First-principles data

orthorhombic ordered AlP0.5As0.5 in No. 31 (at the lattice parameters of Ga2PAs) was studied in SCAN, where its reciprocal of the direction-averaged inverse hole effective mass equals 0.366 m_0.
α-trisilicon tetranitride (ε_biax = -3% in the (0001) plane) was studied in GFN1-xTB (tight binding), where its reciprocal of the direction-averaged inverse hole effective mass equals 3.447 m_0, its strain-induced change in total energy equals 22.75 meV atom⁻¹ and its mean in-plane stress σ_∥ (positive = tensile) equals -10.74 GPa.
Within vdW-DF-cx, trigonal ordered Sn0.5Ge0.5S2 in No. 164 (+3.38% shear, axes [11-20] and [0001]) is found to have a reciprocal of the direction-averaged inverse hole effective mass of 0.598 m_0, a strain-induced change in total energy of 1.107 meV atom⁻¹ and a shearing stress of 0.505 GPa.
monoclinic Mo4S3Se4Te in No. 8 was studied in r²SCAN+D3(BJ), where its reciprocal of the direction-averaged inverse hole effective mass equals 0.996 m_0.
Within DFT-PBE, tetragonal Hf2TiO6 in No. 139 (at 4 GPa) (remark: doubtful) is found to have a reciprocal of the direction-averaged inverse hole effective mass of 0.670 m_0.
tetragonal MgTiO3 (magnesium titanium trioxide) in No. 99 was studied in mBJ (remark: doubtful), where its reciprocal of the direction-averaged inverse hole effective mass equals 1.579 m_0.
monoclinic SnPtS4 in No. 12 (ε_biax = +3% in the (001) plane) was studied in DFT (LDA), where its reciprocal of the direction-averaged inverse hole effective mass equals 0.720 m_0.
orthorhombic RbAlO2 (rubidium aluminate) in No. 33 (ε_biax = -3% in the (001) plane) was studied in DFT-PBE (remark: doubtful), where its reciprocal of the direction-averaged inverse hole effective mass equals 1.691 m_0.
Within DFT-PBE, monoclinic SnGeSi10 in No. 8 (ε_biax = -2% in the (100) plane) is found to have a reciprocal of the direction-averaged inverse hole effective mass of 0.206 m_0, a strain-induced change in total energy of 11.04 meV atom⁻¹ and a mean in-plane stress σ_∥ (positive = tensile) of -4.104 GPa.
A sheet of Mo2SeS3 (-1.2% uniaxial strain along a shortest lattice vector) was studied in DFT-PBEsol, where its reciprocal of the direction-averaged inverse hole effective mass equals 0.617 m_0, its strain-induced change in total energy equals 1.875 meV atom⁻¹ and its uniaxial membrane stress (negative in compression) equals -1.631 N/m.
Within DFT-PBE, rhombohedral Li2VNbO6 in No. 146 is found to have a reciprocal of the direction-averaged inverse hole effective mass of 2.354 m_0.
Within GFN1-xTB (tight binding), GeSi11 in Cm (+1.2% biaxial strain in the (001) plane) is found to have a reciprocal of the direction-averaged inverse hole effective mass of 0.288 m_0, a strain-induced change in total energy of 2.856 meV atom⁻¹ and a mean in-plane stress σ_∥ (positive = tensile) of 1.707 GPa.
Zn2GaAl3O8 in Cm (-1.5% biaxial strain in the (001) plane) was studied in DFT-PBE (remark: doubtful), where its reciprocal of the direction-averaged inverse hole effective mass equals 1.486 m_0.
Within DFT-r2SCAN, tetragonal Y3Sn6N11 in No. 100 is found to have a reciprocal of the direction-averaged inverse hole effective mass of 1.391 m_0.
Within DFT (LDA), tetragonal ordered SnSe0.75Te0.25 in No. 99 (at the lattice parameters of Pb4Se3Te) (remark: doubtful: the gap is so narrow that the bands may be inverted) is found to have a reciprocal of the direction-averaged inverse hole effective mass of 0.142 m_0.
orthorhombic InI (indium monoiodide) in No. 63 (+1.6% strain along [010], no Poisson relaxation) was studied in DFT-r2SCAN, where its reciprocal of the direction-averaged inverse hole effective mass equals 0.287 m_0, its strain-induced change in total energy equals 0.706 meV atom⁻¹ and its applied uniaxial stress (σ > 0 for tension) equals 0.392 GPa.
Within DFT-r2SCAN, trigonal Cd6Te5Se in No. 157 is found to have a reciprocal of the direction-averaged inverse hole effective mass of 0.247 m_0.
Within rev-vdW-DF2, AlB3N4 in Pmm2 (at 6 GPa) (remark: doubtful) is found to have a reciprocal of the direction-averaged inverse hole effective mass of 1.121 m_0.
cubic PbHfO3 in Pm-3m was studied in DFT-r2SCAN (remark: doubtful), where its reciprocal of the direction-averaged inverse hole effective mass equals 0.512 m_0.
rhombohedral K3Cu3As2 in No. 166 (ε_biax = +1.5% in the (0001) plane) was studied in DFT (LDA), where its reciprocal of the direction-averaged inverse hole effective mass equals 0.732 m_0, its strain-induced change in total energy equals 1.694 meV atom⁻¹ and its mean in-plane stress σ_∥ (positive = tensile) equals 0.774 GPa.
monoclinic ordered Ge0.5Si0.5O2 in No. 4 (ε_biax = -2.4% in the (100) plane) was studied in TPSS, where its reciprocal of the direction-averaged inverse hole effective mass equals 2.774 m_0.
tetragonal ordered Ga0.25Al0.75N in No. 115 (ε_biax = -3.6% in the (110) plane) was studied in TASK (remark: doubtful), where its reciprocal of the direction-averaged inverse hole effective mass equals 0.920 m_0.
Within GFN1-xTB (tight binding), SnSi7C8 in R3m (+2% biaxial strain in the (0001) plane) is found to have a reciprocal of the direction-averaged inverse hole effective mass of 1.098 m_0.
wurtzite magnesium selenide in No. 186 (+5.4% shear, axes [0001] and [11-20]) was studied in GLLB-SC, where its reciprocal of the direction-averaged inverse hole effective mass equals 0.674 m_0.